Calculated properties

- wurtzite aluminum nitride in #186, yttrium replacing aluminum, charge state q = 0: r²SCAN off-centre shift of yttrium relative to the lattice site 0.06 Å
- zinc-blende indium phosphide, yttrium replacing indium, charge state q = 0: r²SCAN off-centre shift of yttrium relative to the lattice site 0.01 Å
- c-boron nitride, yttrium replacing boron, charge state q = 0: r²SCAN off-centre shift of yttrium relative to the lattice site 0.01 Å